DFT results

r2SCAN meta-GGA run on HfMn6Ge6 [P6/mmm] finished: largest sphere-integrated spin magnetic moment = 2.42 Bohr magnetons, energy by which the best altermagnetic configuration is favored over the best non-altermagnetic one = -217 meV per magnetic atom
r2SCAN meta-GGA run on Sr2Pt9Al16 [Immm] finished: ε′(633 nm) = -6.9, absorptive part ε_2 of the complex permittivity for 633 nm light = 13